First-principles data

(001)-oriented C49 Ge$_2$Hf surface, 7.5 Å film by PBEsol -> surface formation energy 1.36 J/m²
BaMg$_2$Si$_3$Zn$_2$ (space group P-4m2), point defect Si$_{\mathrm{Mg}}^{0}$, 32-atom cell, from the pure elements by PET-OMat-S (machine-learned potential) -> ΔE$_f$ 0.75 eV
CrMnB8 (space group C2/m), (100) surface, 8.1 Å film by r2SCAN+rVV10 -> electronic density of states near the Fermi level (within about 0.2 eV) 0.229 states/eV per atom
CoCu (space group C2/m) by EAM (force field) -> V/N 11.5 Å³/atom
(010)-oriented MoTa$_2$W$_3$ surface (space group Cmm2), 4.5 Å film by optB88-vdW -> electronic density of states near the Fermi level (within about 0.2 eV) 1.099 states/eV per atom
(010)-oriented Cd$_2$HgSTe$_2$ surface (space group Imm2), 8.9 Å film by LDA -> E$_{vac}$ − E$_{CBM}$ 4.57 eV
AlN$_5$Sc$_3$Y (space group Imm2) by PBEsol -> mass per unit volume 4.687 g/cm³, mean distance to the closest neighbouring atom 2.182 Å, lattice constant a 3.159 Å, length of lattice vector b 4.545 Å, cell length c 15.83 Å, average distance d$_{avg}$ from Sc to the 6 nearest atoms 2.249 Å
thortveitite-type Mg2As2O7 (space group C2/m) by PBEsol -> theoretical energy gap 3.19 eV
NiAgAl2 (space group R3m) by MACE-MPA-0 (machine-learned potential) -> lowest q = 0 optical phonon frequency ν$_{opt}$ (minus sign if imaginary) 73.37 cm⁻¹
BiSb$_3$Se$_6$, two-dimensional structure by LDA -> E$_{vac}$ − E$_{CBM}$ 5.30 eV
(001)-oriented Ruddlesden-Popper Ba$_2$O$_4$Pb surface (space group I4/mmm), 6.6 Å film by PBEsol -> E$_{vac}$ − E$_{CBM}$ 2.15 eV
Ge$_2$Pd$_2$Sr (space group Fmmm) by r2SCAN -> electronic density of states near the Fermi level (within about 0.4 eV) 0.508 states/eV per atom
NiPdSi$_2$ (space group Pmn2$_1$), point defect V$_{\mathrm{Ni}}^{0}$, 32-atom cell, from the pure elements by vdW-DF (remark: doubtful: it includes the strain energy of another functional's geometry) -> ΔE$_f$ 1.42 eV
Al$_5$As$_3$PSb (space group Cm) by PET-OMAD-S (machine-learned potential) -> lowest q = 0 optical phonon frequency ν$_{opt}$ (minus sign if imaginary) 62.17 cm⁻¹
K2AgBiSb2 (space group P-4m2), Hf substituting for Bi, 1 in 4 by PET-OMAD-S (machine-learned potential) -> substitution energy -1.54 eV
TiWC (space group P3m1), (11-20) surface, 7.5 Å film by PBEsol (remark: doubtful: it includes the strain energy of another functional's geometry) -> surface formation energy 3.61 J/m²
Al$_2$C$_2$Hf$_3$Ti (space group P3m1), point defect Nb$_{\mathrm{Ti}}$, 1 in 4 by r2SCAN -> electronic density of states near the Fermi level (within about 0.4 eV) 0.307 states/eV per atom
CdHf, (110)-oriented film, about 9 Å thick ({100} on the underlying cubic axes), with Tl for the outermost Cd by r2SCAN -> work function Φ 4.01 eV
CdMg$_4$Se$_6$Zn (space group P3m1) by SevenNet-0 (machine-learned potential) -> G$_{Hill}$ 17.84 GPa, aggregate Young's modulus Y (VRH) 47.53 GPa, single-crystal elastic constant C11 72.74 GPa, single-crystal elastic constant C12 37.71 GPa, single-crystal elastic constant C13 31.68 GPa, single-crystal elastic constant C33 77.01 GPa
HfMoO$_8$TiW (space group Pm) by SCAN -> electronic density of states near the Fermi level (within about 0.4 eV) 0.316 states/eV per atom, spin polarization near the Fermi level 54.02 %, highest spin magnetic moment among all atomic sites 1.900 Bohr magnetons
Sb$_4$Se$_3$Te$_3$ (space group C2/m), two-dimensional structure, 2 layers by rev-vdW-DF2 -> IP 5.16 eV
HfTi3Si4 (space group Pm), W substituting for Hf, 1 in 4 by optB88-vdW -> electronic density of states near the Fermi level (within about 0.4 eV) 0.423 states/eV per atom
As$_2$Ga$_5$P$_3$ (space group Cm), point defect V$_{\mathrm{As}}^{0}$ (site 1 of 2), 30-atom cell by rSCAN (remark: doubtful) -> M$_{tot}$ per cell 0.111 Bohr magnetons, highest spin magnetic moment among all atomic sites 0.016 Bohr magnetons
STeZn$_2$ (space group P3m1) by Stillinger-Weber (force field) -> V/N 24.3 Å³/atom